Calculated properties

We ran LC-ωPBE-D3(BJ)/SMD//B3LYP-D4 on the aqueous cleavage of the Si-O bond of SiH2(OH)-OSiH3 (a cluster model of hydrogen silsesquioxane) by acid hydrolysis with H3O⁺ (with 3 extra explicit water molecules and 1 M etchant, via an associative route) (remark: this method missed its lab check; probably too high, as the hydronium must stay beside the bond) and found that its reactant-complex free energy at 25 °C, referenced to the free reactants is 33.5 kJ mol⁻¹, its G(adduct intermediate) − G(separated reactants) at 25 °C is 79.0 kJ mol⁻¹ and its ΔGPC relative to isolated reactants (T = 25 °C) is 55.6 kJ mol⁻¹. When the aqueous cleavage of the Si-C bond of SiF-CH2 at a corner of the cage Si4(CH2)6, whose other corners bear H (a cluster model of SiC) by OH⁻ (with 3 extra explicit water molecules and 1 M etchant, via an associative route) is calculated with ωB97M-V/C-PCM//B3LYP-D4 (remark: this method missed its lab check), the reactant-complex free energy at 25 °C, referenced to the free reactants is 46.8 kJ mol⁻¹, the first transition-state free energy referenced to the reactants at infinite separation (silicon–oxygen bond formation, 25 °C) is 78.6 kJ mol⁻¹, the G(adduct intermediate) − G(separated reactants) at 25 °C is 49.6 kJ mol⁻¹, the Gibbs energy of the Si–C cleavage/H-transfer transition state (TS2) at 25 °C measured from the reactants at infinite separation is 110.3 kJ mol⁻¹ and the ΔGPC relative to isolated reactants (T = 25 °C) is -76.9 kJ mol⁻¹. We ran ωB97M-V/SMD//B3LYP-D4 on the wet-etch step in which aqueous HF2⁻ breaks the Si-H bond of SiGe (modeled as the cluster SiH(GeH3)2-H) (with 3 extra explicit water molecules and 1 M etchant, via an associative route) (remark: this method missed its lab check) and found that its reactant-complex free energy at 25 °C, referenced to the free reactants is 30.2 kJ mol⁻¹, its first transition-state free energy referenced to the reactants at infinite separation (silicon–fluorine bond formation, 25 °C) is 59.5 kJ mol⁻¹, its G(adduct intermediate) − G(separated reactants) at 25 °C is 56.4 kJ mol⁻¹, its G_rel of the second TS (Si–H bond rupture with H transfer, 25 °C, zero at the isolated reactants) is 79.8 kJ mol⁻¹ and its ΔGPC relative to isolated reactants (T = 25 °C) is -47.8 kJ mol⁻¹. When the aqueous cleavage of the Si-O bond of Si(OH)2F-OSi(OH)3 (a cluster model of SiO2) by water (helped by NH4⁺) (3 further explicit waters, etchant at 1 mol/L, associative path) is calculated with r2SCAN-D4/SMD//B3LYP-D4 (remark: this method missed its lab check), the reactant-complex free energy at 25 °C, referenced to the free reactants is -0.5 kJ mol⁻¹, the first transition-state free energy referenced to the reactants at infinite separation (silicon–oxygen bond formation, 25 °C) is 39.6 kJ mol⁻¹, the relative free energy ΔG of the adduct IM1 at 25 °C (separated reactants taken as zero) is 30.0 kJ mol⁻¹, the ΔG of TS2 vs. separated reactants (H transfer, 25 °C) is 46.4 kJ mol⁻¹, the G(INT2, adduct) − G(separated reactants) at 25 °C is 40.6 kJ mol⁻¹ and the free energy of the H-transfer transition state TS3 relative to the isolated reactants at 25 °C is 48.5 kJ mol⁻¹. When the aqueous cleavage of the Si-C bond of Si(OH)3-CH2Cl (a cluster model of a low-k film, as made or after a plasma) by water (+3 explicit H2O, pure H2O, associative) is calculated with r2SCAN-D4/SMD//B3LYP-D4 (remark: this method missed its lab check), the reactant-complex free energy at 25 °C, referenced to the free reactants is 4.0 kJ mol⁻¹, the G(adduct intermediate) − G(separated reactants) at 25 °C is 51.7 kJ mol⁻¹, the ΔG(TS2) vs. separated reactants (Si–C scission, 2 H transfers, 25 °C) is 155.4 kJ mol⁻¹ and the ΔGPC relative to isolated reactants (T = 25 °C) is -92.9 kJ mol⁻¹. We ran PBE0-D3(BJ)/SMD//B3LYP-D4 on the aqueous reaction SiF3-NHSiH3 + NH2O⁻ (Si–N scission, SiN_x cluster model) (with 3 extra explicit water molecules and 1 M etchant, via an associative route) (remark: this method missed its lab check) and found that its reactant-complex free energy at 25 °C, referenced to the free reactants is -0.6 kJ mol⁻¹, its Gibbs free energy of the first transition state (Si-N bond formation and H transfer) relative to the separated reactants at 25 °C is 15.3 kJ mol⁻¹, its relative free energy ΔG of the adduct IM1 at 25 °C (separated reactants taken as zero) is -43.2 kJ mol⁻¹, its Gibbs energy of the second transition state relative to the separated reactants (Si-O forms and Si-N breaks, 25 °C) is -11.1 kJ/mol, its G(INT2, adduct) − G(separated reactants) at 25 °C is -62.8 kJ mol⁻¹ and its ΔG(TS3, Si–O formation) vs. separated reactants at 25 °C is -19.3 kJ mol⁻¹. We ran ωB97M-V/SMD//B3LYP-D4 on the aqueous oxidation of the Ga-As bond of Ga(OH)2(H2O)-AsH2 (a cluster model of GaAs) by H2O2 (3 further explicit waters, etchant at 1 mol/L, multistep oxidation) (remark: this method missed its lab check; includes the metal's uptake of water; the metal may hold too few waters) and found that its reactant-complex free energy at 25 °C, referenced to the free reactants is -1.9 kJ mol⁻¹, its Gibbs energy of the first intermediate relative to the separated reactants (with the bond whole and no new group other than water on the metal after the oxidant has split, 25 °C) is -244.2 kJ/mol, its Gibbs free energy of TS2 (2 H transfers) relative to the separated reactants at 25 °C is -241.6 kJ mol⁻¹, its Gibbs energy of the second intermediate relative to the separated reactants (with the bond whole and no new group other than water on the metal after the oxidant has split, 25 °C) is -273.6 kJ/mol, its Gibbs energy of the third transition state relative to the separated reactants (Ga-O forms and Ga-As breaks, 25 °C) is -251.8 kJ/mol and its ΔGPC relative to isolated reactants (T = 25 °C) is -312.3 kJ mol⁻¹. When the aqueous cleavage of the Ti-N bond of Ti(OH)3-NHTi(OH)3 (a cluster model of the oxidised surface of a nitride of Ti) by oxalic acid (3 additional explicit water molecules, 1 M etchant, pathway in which the metal first binds the incoming group) is calculated with LC-ωPBE-D3(BJ)/SMD//B3LYP-D4 (remark: this method missed its lab check; includes the metal's uptake of water; the metal may hold too few waters; forms with a further bridge, which can be much lower, were left out), the reactant-complex free energy at 25 °C, referenced to the free reactants is 0.1 kJ mol⁻¹, the Gibbs free energy of the first transition state (Ti-O bond formation and H transfer) relative to the separated reactants at 25 °C is 4.2 kJ mol⁻¹, the G(first intermediate) − G(separated reactants) at 25 °C (intermediate with the bond intact and a new non-water group on the metal) is -25.8 kJ mol⁻¹, the ΔG_TS2 relative to the free reactants (Ti-O bond forming, T = 25 °C) is -9.8 kJ mol⁻¹, the relative Gibbs energy ΔG of INT2 (bond uncleaved, incoming non-water group bound to the metal, 25 °C, separated reactants as zero) is -84.3 kJ mol⁻¹ and the ΔGPC relative to isolated reactants (T = 25 °C) is -126.0 kJ mol⁻¹. We ran PBE0-D3(BJ)/SMD//B3LYP-D4 on the wet-etch step in which aqueous OH⁻ cleaves the SiC or SiCO model cluster Si(CH2SiH3)(OH)2-CH2SiH3 at the Si-C bond (with 3 extra explicit water molecules and 1 M etchant, via an associative route) (remark: this method missed its lab check) and found that its reactant-complex free energy at 25 °C, referenced to the free reactants is -11.1 kJ mol⁻¹, its first transition-state free energy referenced to the reactants at infinite separation (silicon–oxygen bond formation, 25 °C) is 62.2 kJ mol⁻¹, its G(adduct intermediate) − G(separated reactants) at 25 °C is 46.8 kJ mol⁻¹, its Gibbs energy of the Si–C cleavage/H-transfer transition state (TS2) at 25 °C measured from the reactants at infinite separation is 106.6 kJ mol⁻¹ and its ΔGPC relative to isolated reactants (T = 25 °C) is -80.6 kJ mol⁻¹. When Hf–O bond cleavage in Hf(OH)3-OHf(OH)3 (a cluster model of HfO2) by H2SO4 in aqueous solution (pathway with the new ligand coordinating to the metal first, 3 additional explicit waters, preformed etchant complex at 1 mol/L) is calculated with r2SCAN-D4/SMD//B3LYP-D4 (remark: this method missed its lab check; includes the metal's uptake of water; the metal may hold too few waters; forms with a further bridge, which can be much lower, were left out), the reactant-complex free energy at 25 °C, referenced to the free reactants is -131.7 kJ mol⁻¹, the first transition-state free energy referenced to the reactants at infinite separation (hafnium–oxygen bond formation, 25 °C) is -106.9 kJ mol⁻¹, the G(first intermediate) − G(separated reactants) at 25 °C (intermediate with the bond intact and a new non-water group on the metal) is -165.6 kJ mol⁻¹, the relative Gibbs energy ΔG of INT2 (bond uncleaved, incoming non-water group bound to the metal, 25 °C, separated reactants as zero) is -122.7 kJ mol⁻¹, the relative Gibbs energy of TS3 (Hf-O scission, 25 °C, separated reactants = 0) is -113.3 kJ mol⁻¹ and the ΔGPC relative to isolated reactants (T = 25 °C) is -149.5 kJ mol⁻¹. When the aqueous cleavage of the Ge-O bond of GeH(GeH3)2-OH (a cluster model of germanium) by H2O2 (keeping its O-O bond) (3 further explicit waters, etchant at 1 mol/L, associative path) is calculated with LC-ωPBE-D3(BJ)/SMD//B3LYP-D4 (remark: this method missed its lab check), the reactant-complex free energy at 25 °C, referenced to the free reactants is 22.9 kJ mol⁻¹, the ΔG‡(TS1) relative to separated reactants (Ge–O formation + 2 H transfers, 25 °C) is 98.6 kJ mol⁻¹, the G(adduct intermediate) − G(separated reactants) at 25 °C is 96.8 kJ mol⁻¹, the G(TS2) − ΣG(isolated reactants) for Ge–O bond breaking with 2 H transfers at 25 °C is 96.9 kJ mol⁻¹ and the ΔGPC relative to isolated reactants (T = 25 °C) is 16.5 kJ mol⁻¹. When the aqueous cleavage of the Si-O bond of Si(OSiH3)2F-OSiH3 (a cluster model of SiO2) by OH⁻ with N(CH3)4⁺ (3 further explicit waters, etchant at 1 mol/L, its parts already together, associative path) is calculated with r2SCAN-D4/SMD//B3LYP-D4 (remark: this method missed its lab check), the reactant-complex free energy at 25 °C, referenced to the free reactants is 26.3 kJ mol⁻¹, the first transition-state free energy referenced to the reactants at infinite separation (silicon–oxygen bond formation, 25 °C) is 39.3 kJ mol⁻¹, the G(adduct intermediate) − G(separated reactants) at 25 °C is -27.2 kJ mol⁻¹, the Gibbs free energy of TS2 (Si–O bond cleavage) relative to the separated reactants at 25 °C is 13.2 kJ mol⁻¹ and the ΔGPC relative to isolated reactants (T = 25 °C) is -23.4 kJ mol⁻¹.